Calculated properties

When the reaction Ti(cyclo[CCHCHCHCH])Cl3* → TiCl3* + cyclo[CCHCHCHCH]* on Si/Ti-terminated Ti5Si3(0001) is calculated with optB88-vdW//rev-vdW-DF2 (remark: the same calculation in rev-vdW-DF2 missed its lab check; a bond is so stretched that an adsorbate may be little more than its pieces; the program warned about an electronic state), the activation energy from the adsorbed reactant is 0.31 eV.